DFT results

We ran r²SCAN on Co at the Ru position (site 1 of 2) in 9R-barium ruthenium trioxide (16.7% Co doping) and found that its unit cell dimension a is 5.744 Å, its unit cell dimension c is 21.49 Å, its ⟨d⟩ from the doped site to its 6 NNs is 1.913 Å and its relative change in volume per atom is -0.565 %. When a (001) film of SrPd5Bi2 (about 12 Å thick (on the ordered crystal's own axes)) is calculated with GGA-PBEsol, the unit cell dimension a is 4.150 Å, the cell parameter along the b axis is 6.978 Å, the mean NN distance is 2.742 Å and the thickness t measured between outermost atomic centres is 11.09 Å. We ran r²SCAN on Na2MnGeO4 (space group Pc, no. 7) and found that its unit cell dimension a is 5.403 Å, its cell parameter along the b axis is 5.755 Å and its unit cell dimension c is 8.911 Å. When Co2GaGe (space group Fm-3m, no. 225) is calculated with GGA-PBEsol, the unit cell dimension a is 5.715 Å, the ρ is 9.261 g/cm^3, the mean NN distance is 2.475 Å and the shortest interatomic distance is 2.475 Å. When Ge at the Ga position (site 2 of 3) in In3Ga3PAs5 (space group Cm, no. 8) (11.1% Ge doping) is calculated with r²SCAN, the unit cell dimension a is 15.37 Å, the cell parameter along the b axis is 4.151 Å and the unit cell dimension c is 9.879 Å. We ran r²SCAN on Ti6V7 (space group R-3m, no. 166) and found that its unit cell dimension a is 4.921 Å and its unit cell dimension c is 28.12 Å. When Hf at the Sr position (11-fold site) in Sr6PtBi2 (space group P-62m, no. 189) (substituted fraction x = 1/18) is calculated with r²SCAN, the unit cell dimension a is 8.871 Å, the unit cell dimension c is 4.765 Å, the ⟨d⟩ from the doped site to its 11 NNs is 3.583 Å and the relative change in volume per atom is -1.436 %. When Br at the Se position in CdAl2S3Se (space group P1, no. 1) (substituted fraction x = 1/5) is calculated with r²SCAN, the unit cell dimension a is 5.730 Å, the cell parameter along the b axis is 5.818 Å, the unit cell dimension c is 6.455 Å, the ⟨d⟩ from the doped site to its 3 NNs is 2.707 Å and the relative change in volume per atom is 2.308 %. We ran r²SCAN on In5Al2P4Sb3 (space group Cm, no. 8) and found that its unit cell dimension a is 7.423 Å, its cell parameter along the b axis is 4.286 Å and its unit cell dimension c is 24.75 Å. When S at the O position in Zr3Al2O (space group P4132, no. 213) (substituted fraction x = 1/4) is calculated with r²SCAN, the unit cell dimension a is 7.466 Å, the ⟨d⟩ from the doped site to its 6 NNs is 2.475 Å and the relative change in volume per atom is 4.048 %. When LaYPdCu (space group F-43m) is calculated with r²SCAN, the unit cell dimension a is 7.159 Å, the ρ is 7.201 g/cm^3, the mean NN distance is 3.100 Å and the shortest interatomic distance is 3.100 Å. We ran r²SCAN on Sc3Se2S2 (space group P-1, no. 2) and found that its unit cell dimension a is 3.730 Å, its cell parameter along the b axis is 6.455 Å, its unit cell dimension c is 6.581 Å, its ρ is 3.961 g/cm^3, its mean NN distance is 2.634 Å and its mean nearest-neighbour (NN) distance of scandium for a coordination number of 6 is 2.649 Å. We ran r²SCAN on Se substituting for Te in K2TeS3 (space group P21/c) (1 in 4) and found that its unit cell dimension a is 6.395 Å, its cell parameter along the b axis is 9.199 Å, its unit cell dimension c is 14.55 Å, its ⟨d⟩ from the doped site to its 3 NNs is 2.198 Å and its relative change in volume per atom is -0.096 %. When Al at the Fe position (site 1 of 2) in alpha-ferrous molybdate (space group C2/m, no. 12) (substituted fraction x = 1/4) is calculated with r²SCAN, the unit cell dimension a is 9.584 Å, the cell parameter along the b axis is 8.755 Å, the unit cell dimension c is 7.560 Å, the ⟨d⟩ from the doped site to its 6 NNs is 1.926 Å and the relative change in volume per atom is -2.172 %. We ran r²SCAN on Au at the Ag position in AgTaCl6 (space group R-3, no. 148) (substituted fraction x = 1/4) and found that its unit cell dimension a is 6.299 Å, its unit cell dimension c is 17.36 Å, its ⟨d⟩ from the doped site to its 6 NNs is 2.718 Å and its relative change in volume per atom is -0.332 %. We ran GGA-PBEsol on HfGaF5 (space group C2/c, no. 15) and found that its unit cell dimension a is 9.403 Å, its cell parameter along the b axis is 7.573 Å and its unit cell dimension c is 8.027 Å. When Fe at the Co position in HCoOCl (space group P63mc, no. 186) (5.56% Fe doping) is calculated with r²SCAN, the unit cell dimension a is 3.361 Å, the unit cell dimension c is 10.27 Å, the ⟨d⟩ from the doped site to its 3 NNs is 2.108 Å and the relative change in volume per atom is 0.222 %. We ran r²SCAN on Rh at the Ge position in pyrochlore indium digermanate (substituted fraction x = 1/8) and found that its unit cell dimension a is 9.767 Å, its ⟨d⟩ from the doped site to its 6 NNs is 1.963 Å and its relative change in volume per atom is 0.894 %. When Ga at the Cu position in L10 AuCu (space group P4/mmm, no. 123) (substituted fraction x = 1/16) is calculated with r²SCAN (remark: doubtful: the k-mesh, or the interpolation on it, may be too coarse), the unit cell dimension a is 2.925 Å, the unit cell dimension c is 3.417 Å and the ⟨d⟩ from the doped site to its 12 NNs is 2.783 Å. When Br at the Te position in Li2MgGeTe4 (space group I-4, no. 82) (substituted fraction x = 1/16) is calculated with HSE06, the unit cell dimension a is 6.413 Å, the unit cell dimension c is 12.23 Å, the ⟨d⟩ from the doped site to its 4 NNs is 2.749 Å and the relative change in volume per atom is 0.311 %. When Te substituting for Cl (site 1 of 2) in CuGaCl2I2 (space group P1) (1 in 12) is calculated with HSE06, the unit cell dimension a is 6.363 Å, the cell parameter along the b axis is 6.357 Å, the unit cell dimension c is 6.692 Å, the ⟨d⟩ from the doped site to its 2 NNs is 2.526 Å and the relative change in volume per atom is 0.351 %. We ran r²SCAN on LaPt4Ni (space group P-31m) and found that its unit cell dimension a is 5.389 Å and its unit cell dimension c is 8.460 Å. We ran r²SCAN on chalcopyrite-type zinc silicon diphosphide and found that its unit cell dimension a is 5.373 Å and its unit cell dimension c is 10.46 Å. Experimentally, it has a = 5.4, c = 10.441 Å (chalcopyrite, 298 K). When Cu substituting for Pt in Cs2PtCl4 (space group P4/mmm) (1 in 4) is calculated with HSE06, the unit cell dimension a is 7.576 Å, the unit cell dimension c is 4.718 Å, the ⟨d⟩ from the doped site to its 4 NNs is 2.286 Å and the relative change in volume per atom is 0.340 %.